Calculated properties

[r2SCAN] ordered Sc₀.₈Al₀.₂N (space group C2/m), (1 0 0)-oriented surface, thickness t = 4.5 Å: surface energy γ = 3.8 J/m^2
[PBE+D3] Cd₂PI (space group R3m), (112̄0)-oriented surface, thickness t = 6.5 Å: VBM depth below vacuum = 5.2 eV
[PBE] RuNiAl₂ (space group P4/mmm) (remark: doubtful: it includes the strain energy of another functional's geometry): enthalpy of formation = -0.7 eV/atom
[LDA] Ge2N2O (space group Cmc21), (010) surface, 8.8 Å film (remark: doubtful: it includes the strain energy of another functional's geometry): surface energy γ = 1.8 J/m^2